With r2SCAN+rVV10, we obtain for S4O11 (space group P21) a self-trapped hole level depth of 2.97 eV and a STH binding energy of 1.15 eV.

Calculations on Ga2Ge2O7 (space group P21/c) with r2SCAN meta-GGA yield a self-trapped hole level depth of 2.16 eV and a STH binding energy of 0.99 eV.

Calculations on Cd2Zn4(NH2)3F9 (space group P21) with r2SCAN meta-GGA yield a self-trapped hole level depth of 2.39 eV and a STH binding energy of 1.06 eV.

With r2SCAN+rVV10, we obtain for SnGeClF3 (space group P213) a self-trapped hole level depth of 2.95 eV and a STH binding energy of 1.10 eV.